formula, symmetry, system, theory, remark, result
Cr₂RhN, P6̄m2, "neutral nitrogen-on-chromium antisite defect, simulation box of 36 atoms", r²SCAN, -, electronic DOS in a window of about ±0.4 eV centered on the Fermi energy 0.835 states/eV per atom
Sr₂NiCuAs₂, P6̄m2, "neutral interstitial carbon atom, simulation box of 24 atoms", rVV10, doubtful, electronic DOS in a window of about ±0.4 eV centered on the Fermi energy 0.358 states/eV per atom
MgAg2TiSe4, I-4, -, GGA-PBEsol, -, θD^el 161.4 K
Ag₃Pd₃InSb, Imm2, -, r2SCAN+SOC, doubtful: it includes the strain energy of another functional's geometry, ΔH_mix relative to Ag₆InSb (I4/mmm) and Pd₆InSb (I4/mmm) -64.40 meV/atom
SrPdNiAl₅, Imm2, -, GGA-PBEsol, without LO-TO splitting, top zone-centre optical mode 431 cm⁻¹
CaAg₂TeSe₄ (110) surface, Imma, d_slab = 14.1 Å, GGA-PBEsol, -, surface energy 0.3 J/m^2
AlB2-type niobium diboride, P6/mmm, "neutral interstitial hydrogen atom, 24-atom cell, Nb-rich growth conditions", optB88-vdW, doubtful: it includes the strain energy of another functional's geometry, defect formation enthalpy ΔHf 2.4 eV
SrPtAu11, P-1, "Ni substituting for Au (next to 11 Au, 1 Pt and 1 Sr), 1 in 22", GGA-PBEsol, -, electronic DOS in a window of about ±0.4 eV centered on the Fermi energy 0.404 states/eV per atom
Fe₂Co₂Ni (112̄0) surface, R3m, d_slab = 6.2 Å, AM05, -, electronic DOS in a window of about ±0.2 eV centered on the Fermi energy 1.150 states/eV per atom; electron spin polarization in an energy window around EF -68.34 %; maximum local spin moment 3.089 μ_B
NiCu₄Al₂ (112̄0) surface, R3m, d_slab = 4.0 Å, EAM (force field), -, surface energy 1.6 J/m^2
SnGe₁₁, Pm, "neutral vacant germanium site (site 2 of 11), simulation box of 24 atoms", r²SCAN, -, largest atomic shift in the host crystal 2.153 Å
SrNiGe₂ (112̄0) surface, R3̄m, d_slab = 8.0 Å, r²SCAN, -, average nearest-neighbour interatomic distance 2.585 Å; film thickness (nucleus to nucleus) 6.407 Å; shortest nearest-neighbor distance 2.370 Å
IrCo₂NiGa₄ (101̄0) surface, R3̄m, d_slab = 4.7 Å, HSEsol, doubtful: it includes the strain energy of another functional's geometry, surface energy 1.7 J/m^2
Re₂SeTe₃, P1̄, "isolated sheet, 1-layer slab", rev-vdW-DF2, doubtful: it includes the strain energy of another functional's geometry, heat of formation 0.0 eV atom⁻¹
VMo4GeSi2, I4/mcm, "(101) surface, 6.5 Å film", BLYP, doubtful: it includes the strain energy of another functional's geometry, surface energy 1.5 J/m^2
Pu₃Ga (311) surface, Pm3̄m, d_slab = 8.0 Å, GGA-PBEsol, not the ground state, surface energy 1.5 J/m^2